Calculated properties

| Crystal | Space group | Functional | Result |
|---|---|---|---|
| TlMnGaF6 | P312, #149 | r²SCAN+U | theoretical min. direct gap 4.02 eV; theoretical E_g^SOC 3.81 eV |
| Cs3VS4 | Pnma, #62 | r²SCAN+rVV10 | average electron effective mass 3.00 m₀ |